Calculated properties

BiFeO₃ in P4mm, -1.5% uniaxial strain along [100] / rev-vdW-DF2 / average electron effective mass: 1.65 m0
Al2PSb in P3m1 / r²SCAN / Debye temperature from elastic wave velocities: 379.8 K
LaTaO₄ in Pbca, +1.2% biaxial strain in the (001) plane / r2SCAN+SOC / average electron effective mass: 0.69 m0
Zr₂Ir₂GaAl in P-6m2 / PET-OMAD-S (machine-learned potential) / heat of formation: -0.76 eV atom⁻¹
Nb₂PtAl₃ in P6₃/mmc / SevenNet-l3i5 (machine-learned potential) / Hill shear modulus: 62.50 GPa / Young's modulus (Voigt–Reuss–Hill average): 167.1 GPa / C11: 244.4 GPa / C12: 121.6 GPa / C13: 125.8 GPa / C33: 309.0 GPa
BaSr2Ag3O6 in C2/m / SOGGA / heat of formation: -1.52 eV atom⁻¹
Ca₄N₂ClI in R-3m / PBE0 / calculated band gap: 4.12 eV
Fe3B in I-42m, -1.5% biaxial strain in the (001) plane / HSE / magnetic moment: 1.89 Bohr magnetons per atom
Ga₄Al₃N₂As₅ in Imm2 / GFN1-xTB (tight binding) / average volume per atom: 19.4 Å³ per atom
Lu₂Sc₃Ga₂N₇ in I4mm / GGA-PBEsol / average volume per atom: 11.4 Å³ per atom
CoReS₄ in Cmmm / r²SCAN / heat of formation: -0.26 eV atom⁻¹
Na2HgSnSe4 in I-42m / GGA-PBEsol / average volume per atom: 24.8 Å³ per atom
BaMg₃Ge₈O₂₀ in Pm / mBJ / calculated smallest valence-to-conduction band gap at the same k-point: 4.510 eV
U₂Fe₃Sn in P6₃/mmc / MACE-MPA-0 (machine-learned potential) / average volume per atom: 16.6 Å³ per atom
InNbS3 in P21/m, -0.5% biaxial strain in the (100) plane / r2SCAN+D3(BJ) / maximum distance from Nb to its first-shell neighbors: 2.627 angstrom / strain along the (100) plane normal: 0.335 %
Mg2Hg3ZnS6 in P3m1, on the lattice of Cd2Hg3ZnS6 / PET-OMat-S (machine-learned potential) / Hill shear modulus: 19.64 GPa / Young's modulus (Voigt–Reuss–Hill average): 51.25 GPa / C11: 69.58 GPa / C12: 32.81 GPa / C13: 26.70 GPa / C33: 82.23 GPa
TiCu2 in Cmmm / r²SCAN / density of states within about 0.2 eV of the Fermi energy: 0.834 states/eV per atom
HfTi₂Fe₃Ir₃Ga₃ in Imm2 / PET-OMat-S (machine-learned potential) / K0: 199 GPa
TaSn₂S₂Se₄ in C2/m / HSE (remark: doubtful: it includes the strain energy of another functional's geometry) / heat of formation: -0.53 eV atom⁻¹
Cd₂GaBiO₆ in R3 / r²SCAN / average volume per atom: 12.3 Å³ per atom
CrCo5 in P4/mmm / r²SCAN / density of states within about 0.2 eV of the Fermi energy: 0.816 states/eV per atom / DOS spin polarization near EF: -24.55 % / max. atomic spin moment ms: 1.889 μB
Sn₃P₄ in P-43m / mBJ / hole effective mass mh* harmonically averaged over directions: 0.470 m0 / median photon energy of the optical transitions: 3.997 eV
MgLa₂MnO₆ in R-3 / vdW-DF-cx / calculated band gap: 1.62 eV
Ni₄Sn₃Sb in C2/c / DFT-LDA (remark: doubtful: it includes the strain energy of another functional's geometry) / energy relative to the Pmm2 ordering: -1.557 meV atom⁻¹